DFT results

Q: What does DFT-r2SCAN give for O on C's site next to Ti on Si's site in 4H-SiC [P63mc] (4H polytype, charge 0, on the C site with 4 Si at 1.88 to 1.90 Å and the Si site with 4 C at 1.88 to 1.89 Å) (remark: the ground state's spin is unsure)?
A: The average Bader charge of 2 Si atoms 2.3 Å from the defect center is 2.84 e, the q_Bader(C) for one atom 2.4 Å from the defect center is -2.55 e, the q_Bader(Si) for one atom 2.4 Å from the defect center is 1.85 e, the average Bader charge of 2 C atoms 2.7 Å from the defect center is -2.50 e, the average Bader charge of 4 C atoms 3.1 Å from the defect center is -2.73 e and the q_Bader(C) for one atom 3.3 Å from the defect center is -2.76 e.

Q: What does r²SCAN on r²SCAN+rVV10 geometries give for a Si atom (in H2ISi; bonded to 2 H and I, and to Cl of the surface) of reacted SiH2I2 (split into ClH2ISi (with Cl from the slab, with no bond to the surface) and I (on Ge)) on Cl-terminated Si₀.₅Ge₀.₅(100)-(2×1) (one Cl per dimer atom) (coverage = 0.82/nm2) (remark: one random arrangement of the alloy; other products may be lower)?
A: The Bader charge on Si in the ground state is 2.57 e, the Bader atomic charge q(Si) in the core-hole final state, hole charge counted is 1.48 e and the screening electrons gained by the adsorbate with the core hole (Bader count, which overstates charge transfer) is 0.50.

Q: What does DFT-r2SCAN give for the silicon–nitrogen complex (Si_Y–N_O) in cubic O₃Y₂ (charge -2, on the Y site with 6 O at 2.25 to 2.33 Å, atom: Si with 1 N at 1.72 Å, 2 O at 1.73 to 1.75 Å and 3 Y at 2.88 to 3.00 Å, part of the defect)?
A: The ground-state Bader charge of Si is 1.82 e.

Q: What does r²SCAN on r²SCAN+rVV10 geometries give for a surface Si atom (bonded to 4 Ni and Si, and to Hf of the adsorbate; 0.2 Å above the adsorbate-free surface's top heavy atom) beside intact adsorbed Hf(NMe2)4 on bare NiSi(010), in the setting Pnma, whose b is the shortest axis (coverage 0.44 per nm²) (remark: the thin slab distorts; the surface is metastable, as it has a lower form; partly dissociated, with a bond stretched by over 18%)?
A: The Bader charge on Si in the ground state is -0.02 e and the Bader atomic charge q(Si) in the core-hole final state, hole charge counted is -0.70 e.